Simulation summary

Compound & Case & Theory & Remark & Quadrupole coupling C_Q of ¹⁷O [MHz] \\
\hline
a-InGaZnO$_4$ cooled at a rate of 270 × 10¹² K/s & O atom (bonded to 3 In and 1 Ga; 3.16 Å from the defect) at an O vacancy (charge +2; the missing O was bonded to 1 In, 1 Ga and 1 Zn; nearest metals Zn at 1.7 Å, In at 2.1 Å, Ga at 2.9 Å, Zn at 3.2 Å and Zn at 3.5 Å) & LAK on r2SCAN geometries & such values missed their lab check; a learned potential made the glass; includes a lasting rearrangement of the glass & 2.25 \\